Simulation summary

At the r2SCAN level, RhGeS (P21) shows a mean Bader basin volume (Ge) of 15.6 Å³, a mean Bader basin volume (Rh) of 16.0 Å³ and a mean Bader basin volume (S) of 17.8 Å³.

At the r2SCAN level, Sc2HfS5 (Cmcm) shows a mean Bader basin volume (Sc) of 10.2 Å³, a mean Bader basin volume (Hf) of 12.7 Å³ and a mean Bader basin volume (S) of 30.6 Å³.